{"formula": "cubic Lu₄PdCd", "sg": "#216", "xc": "WC", "density of states within about 0.4 eV of the Fermi level [states/eV per atom]": 0.877}
{"formula": "monoclinic Pb₃Nb₂O₈", "sg": "#5", "xc": "DFT-PBEsol", "remark": "doubtful", "mean electron mass [electron masses]": 1.17}
{"formula": "Sr2ZrRuO6", "sg": "C2/m", "case": "-1.5% uniaxial strain along [100]", "xc": "DFT-PBEsol", "density of states within about 0.2 eV of the Fermi level [states/eV per atom]": 0.258, "spin polarisation near the Fermi level [%]": -94.75, "largest spin moment on one atom [μB]": 1.056, "energy relative to the unstrained cell [meV/atom]": 1.801, "uniaxial stress, positive in tension [GPa]": -2.916}
{"formula": "SnO", "sg": "Pmn21", "xc": "rVV10", "lattice constant a [Å]": 3.409, "lattice constant b [Å]": 5.889, "density [g/cm³]": 5.671, "mean distance to the nearest neighbour [Å]": 2.166, "shortest distance from Sn to its first shell of neighbours [Å]": 2.166, "longest distance from Sn to its first shell of neighbours [Å]": 2.189, "experimental value": "SnO (P4/nmm): density = 6.45 g/cm³ (given as specific gravity)"}
{"formula": "monoclinic ordered Ga₀.₇₅Al₀.₂₅As₀.₇₅Sb₀.₂₅", "sg": "#8", "case": "uniaxial strain ε = -1.6% along [001]", "xc": "DFT (r2SCAN)", "longest distance from As to its first shell of neighbours [Å]": 2.488, "mean transverse strain [%]": 0.375}
{"formula": "hexagonal InN", "case": "(0001) in-plane biaxial strain of +1.5%", "xc": "PBE+D3(BJ)", "energy relative to the unstrained cell [meV/atom]": 4.801, "mean in-plane stress, positive in tension [GPa]": 3.145}
{"formula": "NbInBi", "sg": "Cc", "xc": "PET-OMat-S (machine-learned potential)", "lowest optical phonon at the zone centre (negative if imaginary) [cm⁻¹]": 44.13}
{"formula": "YFeO3", "sg": "R3c", "xc": "DFT-PBE", "net moment [μB per atom]": 0.0}
{"formula": "tetragonal MnCoPd₃Ni₃", "sg": "#99", "case": "uniaxial strain ε = +1% along [001]", "xc": "PET-OMat-S (machine-learned potential)", "volume [Å³ per atom]": 13}
{"formula": "IrSi", "sg": "F-43m", "xc": "DFT-PBEsol", "density [g/cm³]": 9.810, "mean distance to the nearest neighbour [Å]": 2.296, "lattice constant a [Å]": 5.303, "shortest distance from Ir to another atom [Å]": 2.296, "experimental value": "IrSi (Pnma): density = 13.1 g/cm³"}
{"formula": "trigonal ScGe₂SbTe₅", "sg": "#156", "xc": "DFT (LDA)", "calculated band gap [eV]": 0.3}
{"formula": "InS", "case": "free-standing 2D crystal", "xc": "DFT-PBE", "electron affinity [eV]": 4.7}
{"formula": "InGa2Al3N6", "sg": "Cm", "case": "+1.2% biaxial strain in the (010) plane", "xc": "HSE06@PBE", "calculated band gap [eV]": 3.0}
{"formula": "tetragonal ordered In₀.₇₅Ga₀.₂₅S", "sg": "#121", "xc": "DFT-PBE", "energy of formation [eV per atom]": -0.5}
{"formula": "tetragonal ordered CsGeCl₁.₅Br₁.₅", "sg": "#115", "case": "at 2 GPa", "xc": "hybrid DFT (HSE06)", "calculated band gap [eV]": 1.0}
{"formula": "monoclinic B₆AlSb₇", "sg": "#8", "case": "uniaxial strain ε = -2.4% along [100]", "xc": "PET-OMAD-S+D3(BJ) (machine-learned potential)", "energy relative to the unstrained cell [meV/atom]": 4.156, "uniaxial stress, positive in tension [GPa]": -2.897}
{"formula": "K2Ge2Br3I3", "sg": "Cm", "xc": "HSE06@PBE", "calculated smallest direct gap [eV]": 0.919}
{"formula": "MnP-type CoAs", "xc": "DFT-PBE", "longest distance from As to its first shell of neighbours [Å]": 2.506}
{"formula": "tetragonal Mn₂AgAl", "sg": "#123", "case": "moments aligned ferromagnetically", "xc": "DFT (LDA)", "lattice constant a [Å]": 2.694, "lattice constant c [Å]": 7.300, "density [g/cm³]": 7.669, "mean distance to the nearest neighbour [Å]": 2.586}
{"formula": "hexagonal ReMoO₆", "sg": "#191", "case": "(10-10) in-plane biaxial strain of +2%", "xc": "DFT-PBEsol", "volume [Å³ per atom]": 15}
{"formula": "monoclinic InGa₄AlSb₆", "sg": "#8", "case": "(001) in-plane biaxial strain of -1.5%", "xc": "DFT (r2SCAN)", "energy relative to the unstrained cell [meV/atom]": 4.308, "mean in-plane stress, positive in tension [GPa]": -1.535}
{"formula": "MnZnO2", "sg": "P-6m2", "xc": "DFT-PBEsol", "remark": "not the ground state", "volume [Å³ per atom]": 12}
{"formula": "monoclinic HfSi₅N₈", "sg": "#6", "case": "(001) in-plane biaxial strain of +2.4%", "xc": "DFT-PBEsol", "volume [Å³ per atom]": 12}
{"formula": "monoclinic ordered Hf₀.₅Zr₀.₅O₂", "sg": "#7", "case": "(010) in-plane biaxial strain of -0.5%", "xc": "DFT-PBEsol", "lowest optical phonon at the zone centre (negative if imaginary) [cm⁻¹]": 123.3, "mean electronic relative permittivity": 5.144, "long-wavelength refractive index (mean over directions)": 2.268}
{"formula": "monoclinic Ta₂NbN₃", "sg": "#8", "case": "(001) in-plane biaxial strain of +1%", "xc": "DFT-PBEsol", "volume [Å³ per atom]": 11}
{"formula": "orthorhombic TlPI₄", "sg": "#65", "xc": "revPBE+D3(BJ)", "remark": "doubtful: the gap is so narrow that the bands may be crossed or inverted", "calculated smallest direct gap [eV]": 0.364}
{"formula": "orthorhombic ordered In₀.₈Ga₀.₂Sb", "sg": "#44", "case": "+3.6% shear, axes [010] and [100]", "xc": "DFT (r2SCAN)", "energy relative to the unstrained cell [meV/atom]": 2.197, "shear stress [GPa]": 0.582}
{"formula": "MgZnAl4O8", "sg": "Cm", "case": "-0.75% biaxial strain in the (001) plane", "xc": "SevenNet-l3i5 (machine-learned potential)", "energy relative to the unstrained cell [meV/atom]": 0.879, "mean in-plane stress, positive in tension [GPa]": -1.874}
{"formula": "tetragonal RhHgPb₄", "sg": "#97", "xc": "DFT-PBE", "volume [Å³ per atom]": 26}
{"formula": "CdMnSe2", "sg": "R-3m", "xc": "MACE-MPA-0 (machine-learned potential)", "volume [Å³ per atom]": 22}
{"formula": "BiAsO4", "sg": "I-4", "case": "at 0.5 GPa", "xc": "SevenNet-0 (machine-learned potential)", "lowest optical phonon at the zone centre (negative if imaginary) [cm⁻¹]": 51.13}
{"formula": "Cu3VSeS3", "sg": "R3m", "case": "+2.25% biaxial strain in the (0001) plane", "xc": "SevenNet-l3i5 (machine-learned potential)", "volume [Å³ per atom]": 21}